Computed values

Crystal & System & Method & Remark & Core-level Zr 3d5/2 binding energy (from the vacuum level of the adsorbate-free surface, calibrated to one measured line) [eV] \\
\hline
ZrO2(-111) (monoclinic, hydroxylated, bridging OH at 4.5 nm⁻²) & surface Zr atom (bonded to 6 O, and to N of the adsorbate; 1.5 Å below the adsorbate-free surface's top heavy atom) beside the adsorbed product of the step O-Zr(NMe2)3* + H2O → O-Zr(NMe2)2(OH)* + HNMe2 (earlier: Zr(NMe2)4 binds at O-H and loses NMe2 as HNMe2), θ = 0.75 nm⁻² & PBEsol ΔSCF on r2SCAN+rVV10 geometries & its lab check passed, but had no case like this; its calibration, in a metal, may not carry over; the product may have lower forms; less sure for a transition metal in a compound & 185.70 \\